Relaxed structures from a DFT study of interstitial H near the interface of Al2O3 on Ge(001)

They can include metastable forms and reference structures, such as a clean host or a free molecule. Learned potentials proposed many of the starting structures, and made any amorphous part.

A periodic cell (Al52Ge96H5O90, charge -1), relaxed in HSE06:
243
Lattice="11.3521 0 0 0 11.3521 0 0.9681 0.4424 29.8057" pbc="T T T"
O 8.513 8.742 0.057
Ge 2.047 1.953 0.516
Ge 4.375 4.241 0.476
Ge 5.003 10.558 0.451
Ge 7.451 1.422 0.674
Ge 10.596 4.887 0.756
Ge 1.074 6.554 0.821
Ge 7.455 7.45 0.818
Ge 9.867 9.7 0.858
Ge 3.315 0.304 1.89
Ge 0.306 3.042 1.932
Ge 5.965 2.95 1.903
Ge 3.081 5.756 1.965
Ge 5.817 8.775 1.987
Ge 8.844 5.872 2.106
Ge 0.239 8.491 2.076
Ge 8.773 0.073 2.165
Ge 1.788 10.083 3.252
Ge 10.281 1.56 3.381
Ge 7.335 4.416 3.362
Ge 4.412 7.295 3.38
Ge 4.609 1.612 3.467
Ge 1.761 4.324 3.474
Ge 7.341 9.992 3.513
Ge 10.192 7.243 3.628
Ge 0.356 0.12 4.75
Ge 6.032 0.194 4.827
Ge 8.827 3.011 4.776
Ge 5.912 5.857 4.755
Ge 3.159 2.953 4.913
Ge 0.346 5.788 4.89
Ge 3.269 8.875 4.899
Ge 8.767 8.657 4.981
Ge 7.445 1.6 6.238
Ge 1.764 7.317 6.184
Ge 1.692 1.532 6.27
Ge 4.56 4.438 6.264
Ge 10.238 4.393 6.252
Ge 7.347 7.168 6.288
Ge 10.258 10.113 6.26
Ge 4.893 10.431 6.637
Ge 3.105 5.848 7.647
Ge 8.827 0.16 7.682
Ge 0.268 2.966 7.672
Ge 5.972 2.984 7.66
Ge 8.81 5.779 7.678
Ge 0.283 8.627 7.652
Ge 5.994 8.577 7.741
H 5.829 11.344 7.652
Ge 3.054 0.169 7.753
Ge 4.544 1.57 9.119
Ge 10.229 1.561 9.12
Ge 1.703 4.404 9.087
Ge 7.398 4.371 9.096
Ge 4.521 7.212 9.109
Ge 10.208 7.226 9.112
Ge 1.667 10.044 9.094
Ge 7.403 10.061 9.109
Ge 6.003 0.162 10.533
Ge 3.097 2.97 10.529
Ge 8.797 2.961 10.536
Ge 5.987 5.818 10.476
Ge 11.647 5.815 10.534
Ge 3.098 8.647 10.497
Ge 11.663 11.497 10.509
Ge 8.811 8.656 10.55
Ge 4.559 4.41 11.846
Ge 10.248 4.346 11.947
Ge 4.511 10.084 11.873
Ge 10.241 10.116 11.908
Ge 1.685 1.536 12.002
Ge 7.428 1.557 12.018
Ge 7.357 7.216 11.954
Ge 1.696 7.276 11.973
Ge 5.933 3.045 13.313
Ge 3.171 5.791 13.268
Ge 8.825 5.776 13.327
Ge 5.869 8.667 13.3
Ge 11.635 8.773 13.367
Ge 3.139 11.44 13.388
Ge 8.948 11.514 13.421
Ge 11.544 2.864 13.46
Ge 1.793 4.315 14.641
Ge 7.351 10.093 14.602
Ge 4.646 1.5 14.726
Ge 10.187 7.312 14.685
Ge 7.45 4.322 14.783
Ge 4.475 7.215 14.762
Ge 1.659 10.158 14.925
Ge 10.124 1.616 15.155
Ge 11.768 5.896 15.835
Ge 6.451 0.504 15.975
Ge 6.259 6.059 15.996
Ge 8.549 8.577 16.032
Ge 3.097 2.793 16.105
Ge 2.788 8.365 16.166
Ge 7.943 2.473 16.371
Ge 0.575 0.432 16.564
O 7.453 7.247 16.678
O 1.505 7.067 16.825
H 11.051 5.224 17.022
O 1.765 1.906 17.088
O 6.375 3.137 17.384
O 9.095 9.49 17.385
H 5.947 11.503 17.361
O 3.588 9.118 17.487
O 3.575 3.542 17.647
O 5.782 5.843 17.724
O 8.705 2.331 18.057
O 11.713 10.983 18.077
O 6.48 9.152 18.213
Al 5.252 4.216 18.398
Al 6.604 7.346 18.542
Al 1.843 3.141 18.57
Al 0.985 6.748 18.581
Al 4.789 9.17 18.699
O 1.684 5.083 18.807
Al 7.047 2.402 18.972
O 11.411 3.054 18.981
Al 8.352 9.36 18.99
O 5.789 1.257 19.218
O 1.256 8.31 19.193
O 10.747 6.195 19.328
O 8.142 7.566 19.389
Al 11.697 9.77 19.376
Al 9.864 2.217 19.535
O 5.064 7.671 19.579
O 6.6 3.935 19.737
O 4.363 4.766 19.827
O 10.064 9.153 19.835
O 4.462 10.386 19.935
Al 11.199 4.569 20.027
O 7.716 10.645 20.053
O 2.49 3.004 20.225
Al 6.033 11.279 20.219
O 8.112 1.876 20.34
Al 2.706 4.917 20.327
Al 9.787 7.425 20.325
O 10.269 0.694 20.556
O 9.764 3.731 20.675
O 1.362 10.686 20.693
Al 5.618 4.416 21.136
O 2.952 6.564 21.082
Al 3.099 10.466 21.09
O 1.059 4.955 21.274
Al 4.524 7.486 21.266
Al 8.553 11.658 21.348
Al 8.399 3.111 21.598
Al 11.626 0.432 21.651
O 5.649 6.115 21.698
O 11.16 7.36 21.715
O 8.772 6.966 21.813
Al 2.727 2.383 21.872
Al 1.39 6.599 21.919
O 3.451 0.644 22.011
O 3.512 8.979 22.005
O 6.264 11.506 21.993
O 4.565 3.288 22.062
O 6.244 8.498 22.11
O 0.974 1.883 22.323
O 7.26 4.21 22.328
Al 7.07 6.966 22.279
O 8.81 1.666 22.567
O 8.503 10.328 22.671
Al 4.906 0.585 23.058
Al 10.032 7.089 23.051
Al 6.762 9.857 23.104
O 11.279 10.88 23.153
O 2.579 3.237 23.496
O 1.7 6.687 23.58
Al 4.3 3.442 23.811
Al 3.853 9.054 23.763
O 7.392 6.428 23.946
O 5.11 10.362 23.858
Al 9.765 10.237 23.963
Al 0.901 2.679 24.05
Al 7.106 4.575 24.089
O 10.375 5.772 24.223
O 10.002 8.444 24.168
O 4.826 1.81 24.309
Al 8.864 1.825 24.282
O 10.295 2.881 24.413
O 4.424 7.578 24.379
O 7.367 2.752 24.543
O 5.299 4.76 24.521
O 2.587 10.011 24.637
Al 1.046 10.906 24.566
Al 12.118 5.914 24.722
O 7.131 9.102 24.826
O 9.027 11.551 24.976
O 1.317 1.226 25.054
O 0.866 4.228 25.173
Al 9.929 4.381 25.378
Al 4.888 6.327 25.438
Al 7.632 7.453 25.368
O 11.208 10.055 25.573
O 8.152 4.693 25.654
Al 10.705 8.246 25.931
Al 5.173 1.447 26.052
O 12.009 6.977 26.13
O 6.579 11.711 26.16
Al 7.303 3.217 26.299
Al 6.414 9.958 26.262
O 9.035 7.626 26.4
Al 3.236 10.141 26.366
O 3.713 0.575 26.462
O 6.33 6.868 26.46
O 2.745 3.096 26.674
O 3.751 5.868 26.715
Al 8.394 11.653 26.708
Al 2.114 1.436 26.774
O 5.673 2.946 26.804
O 8.523 2.124 26.854
O 4.868 9.591 26.928
Al 0.893 3.829 26.951
O 10.437 4.045 27.033
O 2.745 8.501 26.96
O 1.68 10.964 27.213
Al 2.127 6.834 27.27
O 7.909 9.945 27.306
Al 11.254 10.558 27.432
O 11.915 2.159 27.475
Al 3.422 4.357 27.631
O 10.698 8.894 27.639
O 9.972 11.726 27.565
Al 10.123 2.26 27.75
O 1.743 5.092 27.854
Al 8.971 8.653 27.943
Al 6.383 6.816 28.272
Al 3.864 8.603 28.428
O 6.212 5.188 28.866
O 7.989 7.448 28.893
H 5.539 10.499 28.905
O 2.571 1.359 28.982
O 2.538 7.315 28.972
O 5.239 7.791 29.045
Al 2.118 11.034 28.987
H 10.981 5.041 29.191
O 11.758 10.77 29.284
O 9.556 2.587 29.394
O 3.932 3.77 29.361
O 3.286 9.92 29.427
O 7.283 0.742 29.688

A periodic cell (Al52Ge96H5O90, net moment 1 μB), relaxed in HSE06:
243
Lattice="11.3521 0 0 0 11.3521 0 0.9681 0.4424 29.8057" pbc="T T T"
O 8.529 8.732 0.076
Ge 5.007 10.563 0.431
Ge 2.045 1.955 0.518
Ge 4.378 4.236 0.475
Ge 7.465 1.426 0.67
Ge 10.593 4.877 0.744
Ge 1.07 6.546 0.806
Ge 7.462 7.439 0.812
Ge 9.875 9.703 0.855
Ge 3.337 0.313 1.886
Ge 5.968 2.947 1.9
Ge 0.299 3.039 1.936
Ge 3.069 5.742 1.956
Ge 5.834 8.791 1.968
Ge 8.843 5.85 2.109
Ge 0.232 8.476 2.07
Ge 8.782 0.074 2.164
Ge 1.754 10.12 3.215
Ge 4.461 7.262 3.328
Ge 10.274 1.555 3.399
Ge 7.325 4.402 3.378
Ge 4.619 1.616 3.473
Ge 1.757 4.314 3.473
Ge 7.352 9.997 3.51
Ge 10.182 7.235 3.623
Ge 0.377 0.143 4.77
Ge 5.953 0.11 4.835
Ge 8.765 2.947 4.811
Ge 5.936 5.875 4.772
Ge 3.069 8.677 4.765
Ge 3.167 2.959 4.912
Ge 0.3 5.743 4.873
Ge 8.776 8.662 4.976
Ge 4.55 4.471 6.248
Ge 1.686 7.24 6.243
Ge 4.514 10.056 6.22
Ge 10.29 10.104 6.244
Ge 1.738 1.531 6.29
Ge 10.198 4.352 6.262
Ge 7.346 7.214 6.306
Ge 7.27 1.427 6.43
H 6.325 0.497 7.485
Ge 3.162 0.122 7.689
Ge 8.921 0.132 7.727
Ge 0.294 2.973 7.676
Ge 5.943 3.079 7.707
Ge 8.816 5.804 7.679
Ge 3.129 5.857 7.674
Ge 0.29 8.653 7.678
Ge 5.946 8.682 7.675
Ge 4.56 1.582 9.108
Ge 10.271 1.588 9.145
Ge 1.712 4.412 9.097
Ge 7.427 4.412 9.12
Ge 10.215 7.234 9.12
Ge 4.545 7.265 9.096
Ge 1.72 10.07 9.08
Ge 7.413 10.079 9.096
Ge 6.023 0.183 10.527
Ge 3.08 2.943 10.526
Ge 8.811 2.974 10.544
Ge 5.989 5.848 10.473
Ge 11.655 5.824 10.543
Ge 8.784 8.641 10.547
Ge 3.106 8.656 10.501
Ge 11.692 11.498 10.508
Ge 4.561 4.404 11.818
Ge 4.524 10.096 11.864
Ge 10.236 10.118 11.882
Ge 1.687 1.531 12.023
Ge 7.442 1.57 12.021
Ge 10.259 4.356 11.956
Ge 7.353 7.216 11.976
Ge 1.704 7.283 11.976
Ge 5.938 3.055 13.306
Ge 3.178 5.786 13.255
Ge 8.833 5.781 13.336
Ge 5.871 8.681 13.305
Ge 11.63 8.78 13.356
Ge 3.153 11.442 13.391
Ge 8.962 11.522 13.414
Ge 11.548 2.87 13.468
Ge 1.803 4.32 14.639
Ge 7.362 10.102 14.597
Ge 4.655 1.508 14.724
Ge 10.195 7.319 14.687
Ge 7.453 4.328 14.783
Ge 4.476 7.215 14.754
Ge 1.659 10.161 14.918
Ge 10.127 1.625 15.159
Ge 11.774 5.899 15.833
Ge 6.458 0.507 15.972
Ge 6.263 6.066 15.993
Ge 8.553 8.584 16.031
Ge 3.104 2.796 16.105
Ge 2.784 8.363 16.16
Ge 7.932 2.483 16.377
Ge 0.58 0.44 16.562
O 7.46 7.252 16.666
O 1.509 7.067 16.821
H 11.051 5.22 17.011
O 1.768 1.911 17.079
O 6.376 3.142 17.377
O 9.096 9.501 17.38
H 5.948 11.512 17.358
O 3.595 9.121 17.467
O 3.579 3.546 17.643
O 5.787 5.849 17.719
O 8.705 2.334 18.051
O 11.718 10.986 18.069
O 6.48 9.154 18.205
Al 5.253 4.223 18.397
Al 6.603 7.352 18.546
Al 1.842 3.147 18.57
Al 0.99 6.752 18.585
Al 4.788 9.174 18.691
O 1.687 5.086 18.801
Al 7.047 2.402 18.972
O 11.411 3.057 18.975
Al 8.355 9.364 18.988
O 5.794 1.251 19.202
O 1.263 8.318 19.183
O 10.75 6.2 19.324
O 8.144 7.57 19.384
Al 11.699 9.774 19.372
Al 9.865 2.22 19.533
O 5.063 7.675 19.574
O 6.597 3.936 19.732
O 4.364 4.772 19.823
O 10.067 9.155 19.828
O 4.459 10.389 19.927
Al 11.198 4.573 20.024
O 7.716 10.645 20.05
O 2.491 3.007 20.221
Al 6.032 11.279 20.214
O 8.112 1.879 20.336
Al 2.706 4.92 20.325
Al 9.788 7.428 20.323
O 10.269 0.696 20.549
O 9.763 3.733 20.671
O 1.361 10.689 20.688
Al 5.617 4.419 21.133
O 2.951 6.568 21.078
Al 3.099 10.469 21.085
O 1.059 4.958 21.27
Al 4.524 7.488 21.26
Al 8.553 11.659 21.343
Al 11.624 0.433 21.646
Al 8.399 3.114 21.594
O 5.65 6.118 21.693
O 11.16 7.363 21.712
O 8.772 6.97 21.812
Al 2.725 2.384 21.868
Al 1.39 6.602 21.917
O 3.449 0.646 22.009
O 3.514 8.983 22
O 6.26 11.507 21.988
O 4.563 3.292 22.058
O 6.242 8.5 22.111
O 0.972 1.885 22.319
O 7.258 4.209 22.328
Al 7.069 6.968 22.278
O 8.811 1.668 22.562
O 8.5 10.333 22.67
Al 10.034 7.092 23.049
Al 4.904 0.588 23.055
Al 6.76 9.861 23.101
O 11.276 10.88 23.148
O 2.577 3.239 23.493
O 1.702 6.689 23.579
Al 4.298 3.445 23.805
Al 3.855 9.056 23.756
O 7.388 6.428 23.946
O 5.11 10.367 23.862
Al 0.899 2.681 24.043
Al 9.762 10.24 23.958
Al 7.107 4.574 24.088
O 10.376 5.776 24.226
O 10.002 8.447 24.167
O 4.826 1.814 24.306
Al 8.866 1.825 24.275
O 10.296 2.883 24.416
O 4.425 7.585 24.386
O 7.371 2.75 24.549
O 5.3 4.76 24.52
O 2.588 10.01 24.634
Al 1.047 10.903 24.555
Al 12.12 5.914 24.719
O 7.131 9.105 24.828
O 1.316 1.224 25.047
O 9.029 11.555 24.978
O 0.868 4.229 25.173
Al 9.93 4.384 25.379
Al 4.893 6.327 25.434
Al 7.632 7.455 25.364
O 11.214 10.055 25.574
O 8.152 4.694 25.656
Al 10.71 8.246 25.926
Al 5.173 1.454 26.048
O 12.015 6.977 26.131
O 6.578 11.716 26.165
Al 7.304 3.218 26.302
Al 6.413 9.963 26.259
O 9.037 7.625 26.396
Al 3.24 10.14 26.358
O 3.714 0.575 26.458
O 6.331 6.872 26.463
O 2.75 3.091 26.671
O 3.758 5.869 26.717
Al 8.395 11.658 26.709
Al 2.113 1.434 26.751
O 5.669 2.953 26.809
O 8.517 2.127 26.877
Al 0.899 3.829 26.949
O 4.872 9.598 26.946
O 10.441 4.044 27.036
O 2.752 8.504 26.964
O 1.684 10.965 27.214
Al 2.135 6.833 27.263
O 7.908 9.949 27.311
Al 11.255 10.559 27.422
O 11.923 2.157 27.475
Al 3.432 4.353 27.62
O 10.696 8.896 27.639
O 9.975 11.727 27.567
Al 10.13 2.261 27.748
O 1.753 5.088 27.859
Al 8.97 8.651 27.926
Al 6.382 6.821 28.27
Al 3.873 8.611 28.427
O 6.22 5.194 28.879
O 7.993 7.452 28.892
H 5.538 10.513 28.884
O 2.577 1.355 28.998
O 2.541 7.317 28.97
Al 2.124 11.031 28.979
O 5.242 7.792 29.06
H 10.976 5.031 29.18
O 11.765 10.767 29.287
O 9.58 2.589 29.405
O 3.937 3.769 29.371
O 3.289 9.919 29.445
O 7.293 0.746 29.693
